Simulation summary

formula	symmetry	measured	functional	remark	result
MgCd2ZnTe4	Cm	-	TASK	-	hole effective mass (harmonic mean over directions) 0.364 m_e
ordered In0.4Ga0.6P	No. 44	-	r2SCAN	-	hole effective mass (harmonic mean over directions) 0.244 m_e
AlGa3InP3As2	No. 21	-	r²SCAN+D3(BJ)	-	hole effective mass (harmonic mean over directions) 0.206 m_e
NaPSe3	No. 2	-	r2SCAN	-	hole effective mass (harmonic mean over directions) 0.621 m_e
ReO3-type ScF3	-	-	TASK	doubtful	hole effective mass (harmonic mean over directions) 3.640 m_e
epsilon-InSe	P-6m2	InSe (hexagonal): hole mass = 0.5 m_e (in the basal plane)	optB88-vdW	-	hole effective mass (harmonic mean over directions) 0.112 m_e
Cd8Te3Se4S	No. 8	-	HSE06	-	hole effective mass (harmonic mean over directions) 0.307 m_e; energy relative to the composition-weighted average of Cd2SeS and Cd2TeSe in their Pmc21 forms 11.44 meV per atom
IrScLiSb	No. 216	-	vdW-DF-C09	-	hole effective mass (harmonic mean over directions) 0.316 m_e
Te2AsPS	No. 12	-	LDA (VWN)	-	hole effective mass (harmonic mean over directions) 0.270 m_e
Rb2CaZn2Se3S	Cm	-	HSE06	doubtful	hole effective mass (harmonic mean over directions) 0.797 m_e
AgScSrTe3	No. 11	-	r2SCAN	-	hole effective mass (harmonic mean over directions) 0.375 m_e
ordered AlP0.625As0.375	No. 6	-	PBEsol	-	hole effective mass (harmonic mean over directions) 0.315 m_e
BaScCuSe3	P21/m	-	TM	-	hole effective mass (harmonic mean over directions) 0.691 m_e
Na3Ba3As2Bi	P-62m	-	r²SCAN+SOC	-	hole effective mass (harmonic mean over directions) 0.277 m_e
KLaCdF6	P-6	-	PBEsol	doubtful	hole effective mass (harmonic mean over directions) 6.990 m_e
GaAl2In2As4Sb	No. 44	-	r2SCAN	-	hole effective mass (harmonic mean over directions) 0.151 m_e; energy relative to the composition-weighted average of In2Ga3As4Sb and In2Al3As4Sb in their Imm2 forms -5.051 meV per atom